Calculated properties

1. amorphous Al2O3 with 7.2 × 10¹⁴ F atoms/cm², reaction MoF6 → MoF5* + F*, surface cell area 1.11 nm², p = 10 Pa: transition-state theory on optB88-vdW//r2SCAN+rVV10 (remark: r2SCAN+rVV10 missed its lab check on sticking probabilities; a lower, reacted state exists; includes a rearrangement of the surface; one patch of a glass that a learned potential made; the slab has a lower form) log10 of the forward rate per site in s⁻¹, ignoring the reverse reaction (250 °C) 4.2
2. clean TiN(100) surface, reaction MeSO3H → O3SMe* + H* (by O-H scission, with the H going to the surface's N; MeSO3H = methanesulfonic acid), surface cell area 1.16 nm², p = 10 Pa: transition-state theory on r2SCAN+rVV10 (remark: this method missed its lab check on sticking probabilities; no saddle was found) log10 of the forward rate per site in s⁻¹, ignoring the reverse reaction (250 °C) 4.4
3. bare Mo(110) surface, reaction MoO2Cl2 → MoO2Cl* + Cl* at a full inhibitor layer of benzaldehyde (bound by benzaldehyde → C7H5O* + ½ H2; 2.0 per nm²), surface cell area 1.54 nm², p = 10 Pa: transition-state theory on optB88-vdW//r2SCAN+rVV10 (remark: not checked against measurements; the inhibitors move aside, over an unknown barrier; with estimated vibrations) log10 of the forward rate per site in s⁻¹, ignoring the reverse reaction (400 °C) 4.2
4. amorphous HfO2 with 6.7 OH per nm², reaction PhPO3H2 → C6H6O3P* + H* (by O-H scission; PhPO3H2 = phenylphosphonic acid), 1.19 nm² cell, gas at 10 Pa: transition-state theory on HSE06-D3(BJ)//r2SCAN+rVV10 (remark: r2SCAN+rVV10 missed its lab check on sticking probabilities; no saddle was found; one patch of a glass that a learned potential made) log10 of the forward rate per site in s⁻¹, ignoring the reverse reaction (250 °C) 4.3
5. amorphous SiO2 surface with an OH density of 4.1 nm⁻², reaction O-H* + Ta(NtBu)(NMe2)3 → O-Ta(NHtBu)(NMe2)3* (Ta(NtBu)(NMe2)3 = (tert-butylimido)tris(dimethylamido)tantalum), surface cell area 1.45 nm², p = 10 Pa: transition-state theory on r2SCAN+rVV10 (remark: this method missed its lab check on sticking probabilities; no saddle was found; one patch of a glass that a learned potential made; the reference surface relaxed to a lower form; the slab has a lower form) log10 of the forward rate per site in s⁻¹, ignoring the reverse reaction (250 °C) 4.1
6. β-phase Si3N4(0001) covered by 6.0 OH and 6.0 NH per nm², reaction O-H* + Mo(C6H6)2 → O-Mo(C6H6)(C6H6·H)*, surface cell area 1.50 nm², p = 10 Pa: transition-state theory on optB88-vdW//r2SCAN+rVV10 (remark: r2SCAN+rVV10 missed its lab check on sticking probabilities; a lower path may exist; a structure isn't fully relaxed; the slab has a lower form) log10 of the forward rate per site in s⁻¹, ignoring the reverse reaction (250 °C) -6.8
7. bare Si(100), with buckled dimers (p(2×2)), reaction BCl3 → BCl2* + Cl*, 1.18 nm² cell, gas at 10 Pa: transition-state theory on optB88-vdW//r2SCAN+rVV10 (remark: r2SCAN+rVV10 missed its lab check on sticking probabilities; no saddle was found) log10 of the forward rate per site in s⁻¹, ignoring the reverse reaction (250 °C) 4.3
8. GaN(0001) surface terminated by OH on three quarters of the top Ga and by H2O on the remaining quarter, reaction SiMe3(NMe2) → SiC5H15N(H)* (in which the surface's O-H bond parts, with what it took from the surface in brackets; SiMe3(NMe2) = (dimethylamino)trimethylsilane), surface cell area 1.05 nm², p = 10 Pa: transition-state theory on ωB97M-V//r2SCAN+rVV10 (remark: r2SCAN+rVV10 missed its lab check on sticking probabilities; no saddle was found; the polar slab has an unscreened field; the slab has a lower form) log10 of the forward rate per site in s⁻¹, ignoring the reverse reaction (250 °C) 4.3
9. bare Co(0001) surface, reaction MoOF4 → MoOF3* + F*, surface cell area 0.84 nm², p = 10 Pa: transition-state theory on r2SCAN+rVV10 (remark: this method missed its lab check on sticking probabilities; no saddle was found; the adsorbed molecule has a nearly broken bond) log10 of the forward rate per site in s⁻¹, ignoring the reverse reaction (250 °C) 4.2
10. bare W(110) surface, reaction Mo(CO)6 → Mo(CO)5* + CO* at a full inhibitor layer of trimethoxy(propyl)silane (bound by Si(nPr)(OMe)3 → SiC5H13O2* + CH2O* + ½ H2; 2.0 per nm²), surface cell area 1.48 nm², p = 10 Pa: transition-state theory on optB88-vdW//r2SCAN+rVV10 (remark: not checked against measurements; a higher saddle may lie on the way; the inhibitors move aside, over an unknown barrier; with estimated vibrations) log10 of the forward rate per site in s⁻¹, ignoring the reverse reaction (250 °C) 4.2
11. bare cubic TaN(100), distorted, reaction HfI4 → HfI3* + I*, 1.54 nm² cell, gas at 10 Pa: transition-state theory on rev-vdW-DF2//r2SCAN+rVV10 (remark: this method missed its lab check on sticking probabilities; a structure isn't fully relaxed; its electronic state is in doubt; the ideal slab's distortion is peculiar to this cell) log10 of the forward rate per site in s⁻¹, ignoring the reverse reaction (250 °C) 3.9
12. bare Ru(0001) surface, reaction Ru(tmm)(CO)3 → Ru(tmm)(CO)2* + CO* (Ru(tmm)(CO)3 = tricarbonyl(trimethylenemethane)ruthenium) at a full inhibitor layer of (dimethylamino)trimethylsilane (bound by SiMe3(NMe2) → SiC5H14N* + ½ H2; 1.9 per nm²), less one molecule per cell,, surface cell area 1.57 nm², p = 10 Pa: transition-state theory on rev-vdW-DF2//r2SCAN+rVV10 (remark: not checked against measurements; no saddle was found; the products lie above the transition state; with estimated vibrations) log10 of the forward rate per site in s⁻¹, ignoring the reverse reaction (250 °C) 4.2
13. amorphous WO3 with 4.1 OH per nm² (a model of tungsten's native oxide), reaction pyridine → C5H5N(H)* (in which the surface's O-H bond parts, with what it took from the surface in brackets), 1.46 nm² cell, gas at 10 Pa: transition-state theory on rev-vdW-DF2//r2SCAN+rVV10 (remark: this method missed its lab check on sticking probabilities; no saddle was found; one patch of a glass that a learned potential made) log10 of the forward rate per site in s⁻¹, ignoring the reverse reaction (250 °C) 4.4
14. bare Ir(111) surface, reaction MoO2Cl2 → MoO2Cl* + Cl*, surface cell area 1.02 nm², p = 10 Pa: transition-state theory on optB88-vdW//r2SCAN+rVV10 (remark: r2SCAN+rVV10 missed its lab check on sticking probabilities; a higher saddle may lie on the way; the adsorbed molecule has a nearly broken bond) log10 of the forward rate per site in s⁻¹, ignoring the reverse reaction (250 °C) 4.2
15. amorphous Ta2O5 surface with an OH density of 4.7 nm⁻², reaction BuPO3H2 → PC4H10O3* + H* (BuPO3H2 = butylphosphonic acid), surface cell area 1.27 nm², p = 10 Pa: transition-state theory on HSE06-D3(BJ)//r2SCAN+rVV10 (remark: r2SCAN+rVV10 missed its lab check on sticking probabilities; a higher saddle may lie on the way; no saddle was found; one patch of a glass that a learned potential made; the slab has a lower form) log10 of the forward rate per site in s⁻¹, ignoring the reverse reaction (250 °C) 4.3
16. amorphous InGaZnO4 surface with an OH density of 6.9 nm⁻², reaction MoO2Cl2 → MoO2Cl* + Cl* at a full inhibitor layer of (dimethylamino)trimethylsilane (bound by SiMe3(NMe2) + H* → SiC3H9* + C2H7N; 3.4 per nm²), less one molecule per cell,, surface cell area 1.16 nm², p = 10 Pa: transition-state theory on r2SCAN+rVV10 (remark: not checked against measurements; one patch of a glass that a learned potential made; the slab has a lower form; with estimated vibrations) log10 of the forward rate per site in s⁻¹, ignoring the reverse reaction (400 °C) 4.2